Simulation summary

When polar o-phase HfO2 with Zr replacing 50% of the cations plane by plane, in adjacent cation planes normal to its b axis (Hf16Zr16O64 cell at zero stress, coherent polarization reversal via the tetragonal structure) is calculated with HSE06 on r2SCAN+rVV10 geometries (remark: not checked against measurements), the switching barrier is 59.5 meV per formula unit.
We ran DFT (r2SCAN) on polar orthorhombic (Pca21) Hf0.5Zr0.5O2 with Ga on 6.25% of the cation sites and compensating vacancies on 1.56% of the O sites (film orientation (001), biaxial strain -3%, one Hf15Zr15Ga2O63 SQS, switching path: uniform, via Pbcm, oxygen through the cation planes) (remark: not checked against measurements) and found that its switching barrier is 111.2 meV per formula unit, its energy of the reversed state relative to the start, with the dopants left in place is 9.8 meV per formula unit and its spontaneous polarization (half the charge switched along c) is 69.6 μC/cm².
When the polar o-phase of HfO2 (Pca2₁) ((001)-oriented layer strained biaxially by 0%, whole-crystal polarization flip by way of the tetragonal polymorph) is calculated with DFT (r2SCAN) (remark: not checked against measurements), the switching barrier is 87.1 meV per formula unit and the spontaneous polarization (half the charge switched along c) is 52.1 μC/cm².
We ran HSE06 on r2SCAN+rVV10 geometries on wurtzite GaN with Sc on 8.33% of the cation sites ((0001) film at +1% biaxial strain, one quasi-random Ga44Sc4N48 cell, uniform polarization reversal through the layered hexagonal structure) (remark: not checked against measurements) and found that its switching barrier is 466.8 meV per formula unit.
When wurtzite AlN with 33.3% Sc on the cation sublattice ((0001)-oriented film at -2% biaxial strain, single Al32Sc16N48 special quasirandom structure, lowest unconstrained polarization-switching path found for 48 formula units) is calculated with DFT (LDA) (remark: not checked against measurements), the switching barrier is 71.6 meV per formula unit.
We ran r2SCAN+rVV10 on wurtzite ZnO with Mg on 66.7% of the cation sites ((0001) film at +1% biaxial strain, one quasi-random Mg32Zn16O48 cell, lowest unconstrained path found for polarization reversal in 48 formula units) (remark: not checked against measurements) and found that its switching barrier is 53.0 meV per formula unit.
We ran DFT (LDA) on ZrO2:(Gd,Ta) in the polar Pca2₁ phase, on 3.12% and 3.12% of cation sites respectively (stress-free, single Zr30GdTaO64 special quasirandom structure, lowest-barrier path found without constraints for polarization reversal in 32 formula units) (remark: not checked against measurements) and found that its switching barrier is 27.7 meV per formula unit.
We ran HSE06 on r2SCAN+rVV10 geometries on polar orthorhombic (Pca21) Hf0.5Zr0.5O2 with Y on 6.25% of the cation sites and compensating vacancies on 1.56% of the O sites ((001)-oriented film at -1% biaxial strain, single Hf15Zr15Y2O63 special quasirandom structure, lowest unconstrained polarization-switching path found for 32 formula units) (remark: not checked against measurements) and found that its switching barrier is 33.7 meV per formula unit.
When polar orthorhombic (Pca21) Hf0.5Zr0.5O2 with Ca on 3.12% of the cation sites and compensating vacancies on 1.56% of the O sites (stress-free, single Zr16Hf15CaO63 special quasirandom structure, lowest-barrier path found without constraints for polarization reversal in 32 formula units) is calculated with HSE06 on r2SCAN+rVV10 geometries (remark: not checked against measurements), the switching barrier is 41.5 meV per formula unit.
We ran DFT (r2SCAN) on HfO2, polar orthorhombic Pca21 structure, O sublattice 1.56% vacant with no charge compensation ((111) film at +2% biaxial strain, Hf32O63 cell, uniform polarization reversal with oxygen crossing the cation planes, through Pbcm) (remark: not checked against measurements) and found that its switching barrier is 192.7 meV per formula unit, its energy of the reversed state relative to the start, with the dopants left in place is 0.0 meV per formula unit and its spontaneous polarization (half the charge switched along c) is 72.6 μC/cm².
When polar orthorhombic (Pca21) Hf0.5Zr0.5O2 with Ti on 6.25% of the cation sites ((001) film at -3% biaxial strain, one quasi-random Hf15Zr15Ti2O64 cell, uniform polarization reversal through the tetragonal structure) is calculated with HSE06 on r2SCAN+rVV10 geometries (remark: not checked against measurements), the switching barrier is 68.5 meV per formula unit.
We ran HSE06 on r2SCAN+rVV10 geometries on polar orthorhombic Hf0.5Zr0.5O2 whose cation sites are 3.12% La and 3.12% Al, with 1.56% of the O sites vacant to compensate (stress-free, single Hf15Zr15LaAlO63 special quasirandom structure, lowest-barrier path found without constraints for polarization reversal in 32 formula units) (remark: not checked against measurements) and found that its switching barrier is 25.3 meV per formula unit.
When polar orthorhombic (Pca21) HfO2 with Ca on 3.12% of the cation sites and compensating vacancies on 1.56% of the O sites ((001) film at -1% biaxial strain, one quasi-random Hf31CaO63 cell, uniform polarization reversal with the polar and spacer layers swapping roles) is calculated with r2SCAN+rVV10 (remark: not checked against measurements), the switching barrier is 79.1 meV per formula unit, the energy of the reversed state relative to the start, with the dopants left in place is 21.1 meV per formula unit and the spontaneous polarization (half the charge switched along c) is 53.2 μC/cm².
We ran DFT (LDA) on wurtzite AlN with B on 8.33% of the cation sites, with the dopants filling whole columns along c (stress-free, Al44B4N48 cell, lowest unconstrained path found for polarization reversal in 48 formula units) (remark: not checked against measurements) and found that its switching barrier is 87.2 meV per formula unit.
We ran DFT-PBEsol on wurtzite Al0.75Sc0.25N with 8.33% Y on the cation sublattice ((0001) film, +3% biaxial strain, Al32Sc12Y4N48 SQS cell, homogeneous polarization switching via the h-BN-like structure) (remark: not checked against measurements) and found that its switching barrier is 75.9 meV per formula unit and its energy of the reversed state relative to the start, with the dopants left in place is 11.5 meV per formula unit.
When wurtzite Al0.67Sc0.33N with 8.33% Ga on the cation sublattice ((0001) film, 0% biaxial strain, Al28Sc16Ga4N48 SQS cell, homogeneous polarization switching via the h-BN-like structure) is calculated with DFT (LDA) (remark: not checked against measurements), the switching barrier is 198.8 meV per formula unit and the energy of the reversed state relative to the start, with the dopants left in place is 2.3 meV per formula unit.
We ran DFT-PBEsol on polar orthorhombic (space group No. 29) ZrO2 with Sn on 3.12% of cation sites and uncompensated V_O on 1.56% of the O sublattice (stress-free, single Zr31SnO63 special quasirandom structure, collective polarization reversal through the nonpolar tetragonal intermediate) (remark: not checked against measurements) and found that its switching barrier is 39.4 meV per formula unit, its energy of the reversed state relative to the start, with the dopants left in place is 26.9 meV per formula unit and its spontaneous polarization (half the charge switched along c) is 49.4 μC/cm².
We ran DFT (r2SCAN) on wurtzite Al0.75Sc0.25N with Ga on 8.33% of the cation sites (stress-free, one quasi-random Al32Sc12Ga4N48 cell, uniform polarization reversal through the layered hexagonal structure) (remark: not checked against measurements) and found that its switching barrier is 149.6 meV per formula unit and its energy of the reversed state relative to the start, with the dopants left in place is 5.3 meV per formula unit.
We ran HSE06 on r2SCAN+rVV10 geometries on polar orthorhombic (Pca21) HfO2 with Yb on 12.5% of the cation sites and compensating vacancies on 3.12% of the O sites (unstressed, a single quasi-random Hf28Yb4O62 supercell, uniform P reversal in which polar and spacer layers trade places) (remark: not checked against measurements) and found that its switching barrier is 47.3 meV per formula unit.
We ran DFT (r2SCAN) on HfO2:(La,Ta) in the polar Pca2₁ phase, on 6.25% and 6.25% of cation sites respectively (zero stress, one Hf28La2Ta2O64 SQS supercell, coherent switching, oxygen moving across the cation planes, Pbcm pathway) (remark: not checked against measurements) and found that its switching barrier is 162.1 meV per formula unit, its energy of the reversed state relative to the start, with the dopants left in place is 0.8 meV per formula unit and its spontaneous polarization (half the charge switched along c) is 69.8 μC/cm².
When wurtzite GaN with 16.7% Y on the cation sublattice ((0001) film, 0% biaxial strain, Ga40Y8N48 SQS cell, homogeneous polarization switching via the h-BN-like structure) is calculated with r2SCAN+rVV10 (remark: not checked against measurements), the switching barrier is 446.7 meV per formula unit and the energy of the reversed state relative to the start, with the dopants left in place is 3.0 meV per formula unit.
When polar orthorhombic (Pca21) Hf0.5Zr0.5O2 with Ca on 3.12% of the cation sites and compensating vacancies on 1.56% of the O sites ((001) layer under equibiaxial strain of -3%, one Zr16Hf15CaO63 special quasi-random cell, domain-wall-free switching with interchange of spacer and polar sublayers) is calculated with DFT-PBEsol (remark: not checked against measurements), the switching barrier is 58.0 meV per formula unit, the energy of the reversed state relative to the start, with the dopants left in place is 25.9 meV per formula unit and the spontaneous polarization (half the charge switched along c) is 58.2 μC/cm².
When wurtzite-type GaN with calcium substituted on 25% and tantalum on 12.5% of the cation sites (stress-free, single Ga30Ca12Ta6N48 special quasirandom structure, lowest-barrier path found without constraints for polarization reversal in 48 formula units) is calculated with HSE06 on r2SCAN+rVV10 geometries (remark: not checked against measurements), the switching barrier is 50.9 meV per formula unit.
We ran DFT (LDA) on wurtzite ZnO with 33.3% Mg on the cation sublattice ((0001) film, +3% biaxial strain, Zn32Mg16O48 SQS cell, homogeneous polarization switching via the h-BN-like structure) (remark: not checked against measurements) and found that its switching barrier is 63.2 meV per formula unit and its energy of the reversed state relative to the start, with the dopants left in place is -0.1 meV per formula unit.
We ran DFT (LDA) on polar orthorhombic (Pca21) HfO2 with La on 12.5% of the cation sites and compensating vacancies on 3.12% of the O sites (stress-free, single Hf28La4O62 special quasirandom structure, lowest-barrier path found without constraints for polarization reversal in 32 formula units) (remark: not checked against measurements) and found that its switching barrier is 92.1 meV per formula unit.
When polar orthorhombic (Pca21) Hf0.5Zr0.5O2 with Mg on 3.12% of the cation sites and compensating vacancies on 1.56% of the O sites ((111)-oriented film at 0% biaxial strain, single Zr16Hf15MgO63 special quasirandom structure, lowest unconstrained polarization-switching path found for 32 formula units) is calculated with HSE06 on r2SCAN+rVV10 geometries (remark: not checked against measurements; its saddle is one of uniform reversal), the switching barrier is 44.3 meV per formula unit.
When polar orthorhombic (Pca21) HfO2 with Ba on 3.12% of the cation sites and compensating vacancies on 1.56% of the O sites ((001) film at 0% biaxial strain, one quasi-random Hf31BaO63 cell, uniform polarization reversal with the polar and spacer layers swapping roles) is calculated with HSE06 on r2SCAN+rVV10 geometries (remark: not checked against measurements), the switching barrier is 47.4 meV per formula unit.
When the polar o-phase of Hf0.5Zr0.5O2 (Pca2₁) ((111) layer under equibiaxial strain of -3%, one Hf16Zr16O64 special quasi-random cell, domain-wall-free switching with interchange of spacer and polar sublayers) is calculated with r2SCAN+rVV10 (remark: not checked against measurements), the switching barrier is 32.5 meV per formula unit, the spontaneous polarization (half the charge switched along c) is 59.3 μC/cm² and the spontaneous polarization (normal to the film) is 35.8 μC/cm².
When wurtzite Al0.75Sc0.25N with 33.3% Ga on the cation sublattice (stress-free, single Al20Ga16Sc12N48 special quasirandom structure, lowest-barrier path found without constraints for polarization reversal in 48 formula units) is calculated with DFT (LDA) (remark: not checked against measurements), the switching barrier is 82.6 meV per formula unit.
We ran DFT-PBEsol on polar orthorhombic HfO2 whose cation sites are 6.25% La and 6.25% Gd, with 3.12% of the O sites vacant to compensate (unstressed, a single quasi-random Hf28La2Gd2O62 supercell, uniform P reversal in which polar and spacer layers trade places) (remark: not checked against measurements; includes an atom's hop to another site) and found that its switching barrier is 57.7 meV per formula unit, its energy of the reversed state relative to the start, with the dopants left in place is 38.8 meV per formula unit and its spontaneous polarization (half the charge switched along c) is 43.6 μC/cm².
We ran HSE06 on r2SCAN+rVV10 geometries on polar orthorhombic (Pca21) ZrO2 with Gd on 6.25% of the cation sites and compensating vacancies on 1.56% of the O sites (film orientation (001), biaxial strain -3%, one Zr30Gd2O63 SQS, switching path: uniform, via Pbcm, oxygen through the cation planes) (remark: not checked against measurements) and found that its switching barrier is 136.3 meV per formula unit.
We ran DFT (LDA) on wurtzite Al0.75Sc0.25N:Mg (6.25% of cation sites) with compensating N vacancies (2.08% of N sites) (stress-free, single Al33Sc12Mg3N47 special quasirandom structure, lowest-barrier path found without constraints for polarization reversal in 48 formula units) (remark: not checked against measurements) and found that its switching barrier is 59.2 meV per formula unit.